Calculated properties

r2SCAN+rVV10 gives a surface Mo atom (bonded to 2 H and 10 Mo; level with the adsorbate-free surface's top heavy atom; one of 2 alike) beside reacted H2 (split into 2 × H (on Mo)) on bare (110)-oriented molybdenum surface (surface coverage 0.89 nm⁻²) (remark: other products may be lower) a shortest Mo–H bond of 1.95 Å, a length of the longest molybdenum–hydrogen bond of 2.07 Å, a d_min(Mo–Mo) of 2.69 Å and a max. Mo-Mo bond distance of 3.16 Å.